Calculated properties

With r2SCAN+SOC, we obtain for a silicon-for-nitrogen substitution (site 2 of 4) in In3N2P (P1) (1-in-16 replacement) (remark: doubtful) a substitutional energy of 1.64 eV.

Calculations on an indium-for-magnesium substitution (13-fold site) in Ag4Mg6Y (P-6m2) (1-in-18 replacement) with DFT (PBEsol) yield a substitutional energy of -0.03 eV.

With HSE06 hybrid DFT, we obtain for a lead-for-gallium substitution in GaLa (C2/c) (1-in-14 replacement) (remark: doubtful: it includes the strain energy of another functional's geometry) a substitutional energy of -0.18 eV.

Calculations on Te substituting for Se (next to 2 Cu and 2 Ge) in orthorhombic Cu2GeSe3 (Imm2) (1 in 15) with HSE06 hybrid DFT yield a substitutional energy of 0.30 eV.

Calculations on a gold-for-palladium substitution in BaGa2LaPd2 (P-3m1) (1-in-8 replacement) with r2SCAN meta-GGA (remark: doubtful) yield a substitutional energy of -0.04 eV.

Calculations on Ti substituting for Zr in ZrFe2 (I41/amd) (under -1.5% of biaxial strain in the (001) plane, 1 in 8) with PET-OMat-S (machine-learned potential) yield a substitutional energy of -0.08 eV.

With r2SCAN+SOC, we obtain for a molybdenum-for-vanadium substitution in L10 IrV (P4/mmm) (1-in-16 replacement) (remark: doubtful: it includes the strain energy of another functional's geometry) a substitutional energy of 0.53 eV.

With HSE06 hybrid DFT, we obtain for an aluminum-for-mercury substitution (next to 1 Cl and 1 P) in Cl2Hg2P (C2/m) (1-in-12 replacement) (remark: doubtful: it includes the strain energy of another functional's geometry) a substitutional energy of -1.77 eV.

With MACE-MPA-0 (machine-learned potential), we obtain for a palladium-for-tin substitution in O4Sn2Ti (P4_2/mbc) (1-in-8 replacement) a substitutional energy of 2.07 eV.

With BEEF-vdW, we obtain for a silicon-for-nitrogen substitution in CKNO (R3m) (1-in-16 replacement) (remark: doubtful: it includes the strain energy of another functional's geometry) a substitutional energy of 4.16 eV.

Calculations on Cd substituting for Sb in Cu3SbS4 (Pmn21) (1 in 4) with DFT (PBEsol) yield a substitutional energy of -0.40 eV.

Calculations on an oxygen-for-carbon substitution (site 1 of 2) in C3Ti5V2 (R-3m) (1-in-12 replacement) with HSE06 hybrid DFT (remark: doubtful: it includes the strain energy of another functional's geometry) yield a substitutional energy of -4.50 eV.

Calculations on a sodium-for-niobium substitution (8-fold site) in Nb5Si3 (pentaniobium trisilicide) (P6_3/mcm) (1-in-20 replacement) with r2SCAN meta-GGA yield a substitutional energy of 3.06 eV.

With r2SCAN+rVV10, we obtain for a bismuth-for-phosphorus substitution in Ag3PS4 (silver thiophosphate) (Pmn2_1) (1-in-4 replacement) a substitutional energy of 1.80 eV.

Calculations on an indium-for-magnesium substitution in MgSn2 (P-62m) (1-in-12 replacement) with SG4 (remark: doubtful) yield a substitutional energy of 0.10 eV.

With r2SCAN meta-GGA, we obtain for Sc substituting for Zr (12-fold site) in Zr5Te4 (I4/m) (1 in 15) a substitutional energy of 0.22 eV.

Calculations on a tungsten-for-zirconium substitution in ZrS (zirconium monosulfide) (P4/nmm) (1-in-16 replacement) with PET-OMAD-S (machine-learned potential) yield a substitutional energy of 3.67 eV.

With DFT (PBEsol), we obtain for Bi substituting for V (site 2 of 3) in V3SnO8 (P2) (1 in 6) a substitutional energy of 3.59 eV.

With PET-OMat-S (machine-learned potential), we obtain for a cadmium-for-silver substitution in AgCaGaMg (F-43m) (1-in-8 replacement) a substitutional energy of 0.04 eV.

Calculations on a tantalum-for-tin substitution in NiAs-type AuSn (1-in-16 replacement) with DFT (PBEsol) (remark: doubtful) yield a substitutional energy of 2.56 eV.

Calculations on a tin-for-hafnium substitution in 1T-hafnium ditelluride (P-3m1) (1-in-9 replacement) with HSE06+D3(BJ) yield a substitutional energy of 3.06 eV.

With rev-vdW-DF2, we obtain for a cesium-for-barium substitution (site 2 of 2) in Ba3Nb2O9Sc (P-3m1) (1-in-6 replacement) (remark: doubtful: it includes the strain energy of another functional's geometry) a substitutional energy of 2.48 eV.

Calculations on a molybdenum-for-niobium substitution (site 5 of 7) in Nb13Pd3 (Amm2) (1-in-26 replacement) with r2SCAN meta-GGA yield a substitutional energy of 0.20 eV.

Calculations on a tin-for-niobium substitution (site 1 of 2) in CoNb3S6 (P6_322) (1-in-12 replacement) with PET-OMat-S (machine-learned potential) yield a substitutional energy of 4.39 eV.

Calculations on a sulfur-for-oxygen substitution (5-fold site) in MgO6Sr2Te (C2/m) (1-in-24 replacement) with r2SCAN+rVV10 (remark: doubtful: it includes the strain energy of another functional's geometry) yield a substitutional energy of 4.17 eV.

With DFT-LDA, we obtain for a thallium-for-indium substitution in BiIn2Sb (P-4m2) (1-in-16 replacement) (remark: doubtful: it includes the strain energy of another functional's geometry) a substitutional energy of 0.48 eV.

With HSE06 hybrid DFT, we obtain for a palladium-for-iridium substitution in IrSnY (Pnma) (1-in-8 replacement) a substitutional energy of -0.33 eV.

Calculations on Ir substituting for Rh (next to 1 P) in Rh2Ni2AsP (P4mm) (1 in 8) with TM yield a substitutional energy of 0.84 eV.

Calculations on a titanium-for-gallium substitution (site 3 of 3) in AlAs3Ga3N (Pmm2) (1-in-12 replacement) with r2SCAN meta-GGA yield a substitutional energy of -1.72 eV.

Calculations on a phosphorus-for-antimony substitution in ordered AlAs0.2Sb0.8 (I-4) (1-in-16 replacement) with DFT-LDA (remark: doubtful: it includes the strain energy of another functional's geometry) yield a substitutional energy of -0.61 eV.

Calculations on a lead-for-tin substitution (site 1 of 3) in ordered Sn0.3Ge0.1Si0.6 (Cm) (1-in-9 replacement) with HSE06 hybrid DFT (remark: doubtful: it includes the strain energy of another functional's geometry) yield a substitutional energy of 0.60 eV.

Calculations on a phosphorus-for-sulfur substitution (site 1 of 4) in MoS2Se2Sn (P1) (1-in-12 replacement) with DFT-LDA (remark: doubtful: it includes the strain energy of another functional's geometry) yield a substitutional energy of 0.29 eV.